Computed values

Within r²SCAN, Cu substituting for Sn in PbSn2HgTe4 (Pmmm) (1 in 8) (remark: doubtful: the cells may differ in a second way, such as a distortion that only some of them made, so their differences needn't come from the stated change) is found to have a mean distance from the doped site to its 6 nearest neighbours of 3.111 Å.

Zn substituting for Mg in MgCdSSe (P4/mmm) (1 in 8) was studied in GGA-PBEsol (remark: doubtful: the result may have an error that comes from the set-up or the analysis), where its mean distance from the doped site to its 6 nearest neighbours equals 2.769 Å.

Within r²SCAN, a Sb_Te center (next to 3 Pb and 3 Sn) in Pb3SnTe4 (R-3m, #166) (substituted fraction x = 1/16) is found to have a mean distance from the doped site to its 6 nearest neighbours of 3.148 Å.

Within GGA-PBEsol, a Ba_Nb center in monoclinic wolframite ScNbO4 (substituted fraction x = 1/4) is found to have a mean distance from the doped site to its 6 nearest neighbours of 2.658 Å and a change in volume per atom of 1.006 %.

Sn substituting for Ag (site 1 of 2) in Ag3PSe4 (Pmn21) (1 in 12) was studied in r²SCAN, where its mean distance from the doped site to its 6 nearest neighbours equals 3.003 Å and its change in volume per atom equals 2.370 %.

An Al_Cd center (site 1 of 2) in CdSbO3 (R3, #146) (substituted fraction x = 1/8) was studied in GGA-PBEsol, where its mean distance from the doped site to its 6 nearest neighbours equals 2.018 Å and its change in volume per atom equals -2.841 %.

Within r²SCAN, a Fe_Li center in LiNbO3-type LiTaO3 (substituted fraction x = 1/8) (remark: doubtful: the run may have ended in a false, metastable or unconverged electronic or spin state) is found to have a mean distance from the doped site to its 6 nearest neighbours of 2.148 Å.

Ge substituting for In in CuIn (P63/mmc) (1 in 12) was studied in r²SCAN (remark: doubtful: a reported test of magnetic order or of stability may not show what is said of it), where its mean distance from the doped site to its 6 nearest neighbours equals 2.460 Å.

Within r²SCAN, Mg substituting for Ag in KAgSiF6 (P312) (1 in 6) is found to have a mean distance from the doped site to its 6 nearest neighbours of 1.985 Å and a change in volume per atom of -5.410 %.

Within r²SCAN, a Cd_Na center in NaAgF2 (P6_3/mmc, #194) (substituted fraction x = 1/8) (remark: doubtful: two programs disagree under PBEsol) is found to have a mean distance from the doped site to its 6 nearest neighbours of 2.255 Å.

B substituting for Zn in ZnO2 (Pa-3) (1 in 8) was studied in HSE, where its mean distance from the doped site to its 6 nearest neighbours equals 1.840 Å and its change in volume per atom equals -0.878 %.

An Ir_Cd center in CdCN2 (R-3m, #166) (substituted fraction x = 1/8) was studied in r²SCAN (remark: doubtful), where its mean distance from the doped site to its 6 nearest neighbours equals 2.131 Å.

Within r²SCAN, Be substituting for Mg in Mg2GeO4 (Fd-3m) (1 in 8) (remark: doubtful: the result may have an error that comes from the set-up or the analysis) is found to have a mean distance from the doped site to its 6 nearest neighbours of 2.059 Å.

Within GGA-PBEsol, a Ge_C center in RuCo2AlC (P4/mmm, #123) (25% Ge doping) is found to have a mean distance from the doped site to its 6 nearest neighbours of 2.401 Å and a change in volume per atom of 3.353 %.

Within r2SCAN+D3(BJ), Ru substituting for Ta (site 1 of 3) in TaSe2 (P-6m2) (1 in 16) is found to have a mean distance from the doped site to its 6 nearest neighbours of 2.539 Å.

A W_Sb center in Y6Sb2As3Te (P-1, #2) (substituted fraction x = 1/6) was studied in GGA-PBEsol (remark: doubtful: the result may have an error that comes from the set-up or the analysis), where its mean distance from the doped site to its 6 nearest neighbours equals 2.961 Å.

Zn substituting for In (site 2 of 2) in CsYIn2Cl6 (R3) (1 in 6) was studied in GGA-PBEsol, where its mean distance from the doped site to its 6 nearest neighbours equals 2.993 Å and its change in volume per atom equals -4.833 %.

Within r²SCAN, a Cr_Re center in NaReF6 (Fm-3m, #225) (substituted fraction x = 1/4) (remark: doubtful: the run may have ended in a false, metastable or unconverged electronic or spin state) is found to have a mean distance from the doped site to its 6 nearest neighbours of 1.813 Å.

Within r2SCAN+D3(BJ), a W_Mo center in MoReSn2S8 (P-6m2, #187) (substituted fraction x = 1/4) is found to have a mean distance from the doped site to its 6 nearest neighbours of 2.449 Å and a change in volume per atom of -0.010 %.

Ba substituting for Fr (next to 3 Cl and 3 H) in Fr3HCl2 (P-3m1) (1 in 12) was studied in r²SCAN, where its mean distance from the doped site to its 6 nearest neighbours equals 2.900 Å and its change in volume per atom equals 1.263 %.

An As_Sb center in KBi2SbO6 (R3, #146) (substituted fraction x = 1/4) was studied in HSE, where its mean distance from the doped site to its 6 nearest neighbours equals 1.869 Å.

Within r²SCAN, Bi substituting for Mg in MgTiF6 (R-3) (1 in 4) is found to have a mean distance from the doped site to its 6 nearest neighbours of 2.234 Å.

A Pb_Sb center in AgSbTe2 (I4_1/amd, #141) (substituted fraction x = 1/8) was studied in r²SCAN, where its mean distance from the doped site to its 6 nearest neighbours equals 3.189 Å and its change in volume per atom equals 0.174 %.

A Mn_Cr center (site 2 of 2) in CrTiTaC3 (Cm, #8) (substituted fraction x = 1/4) was studied in GGA-PBEsol (remark: doubtful: the cells may differ in a second way, such as a distortion that only some of them made, so their differences needn't come from the stated change), where its mean distance from the doped site to its 6 nearest neighbours equals 2.058 Å.

A Cu_Pb center (next to 5 S and 1 Se) in Pb7SnS6Se2 (P-1, #2) (substituted fraction x = 1/14) was studied in r²SCAN (remark: doubtful: a label or description may not fit the structure that was computed), where its mean distance from the doped site to its 6 nearest neighbours equals 2.805 Å.

Within r²SCAN, a Ga_Sn center in a sheet of HfMoSn2Se8 (substituted fraction x = 1/6) is found to have a mean distance from the doped site to its 6 nearest neighbours of 2.642 Å.

A Hg_Ag center in KAgF6 (R-3m, #166) (substituted fraction x = 1/4) was studied in r²SCAN (remark: doubtful: two programs disagree under PBEsol), where its mean distance from the doped site to its 6 nearest neighbours equals 2.012 Å.

Within GGA-PBEsol, a Bi_Pb center (site 2 of 2) in Pb4CdTe5 (C2/m, #12) (substituted fraction x = 1/12) is found to have a mean distance from the doped site to its 6 nearest neighbours of 3.155 Å and a change in volume per atom of 0.058 %.

Within r²SCAN, a P_Bi center in Bi2MoO6 (P4_2/mnm, #136) (substituted fraction x = 1/8) (remark: doubtful: the cell's symmetry or starting geometry may have kept it from a lower structure) is found to have a mean distance from the doped site to its 6 nearest neighbours of 2.340 Å.

A F_B center in Mg2Ir5B2As (P4/mbm, #127) (substituted fraction x = 1/12) was studied in r²SCAN (remark: doubtful: a label or description may not fit the structure that was computed), where its mean distance from the doped site to its 6 nearest neighbours equals 2.410 Å.

Cd substituting for Nb in Ba2LaNbO6 (C2/m) (1 in 4) was studied in r²SCAN (remark: doubtful: two programs disagree under PBEsol), where its mean distance from the doped site to its 6 nearest neighbours equals 2.121 Å.

Within r²SCAN, a Nb_Ta center (site 2 of 4) in Ta4WTiC6 (P3m1, #156) (substituted fraction x = 1/16) is found to have a mean distance from the doped site to its 6 nearest neighbours of 2.232 Å.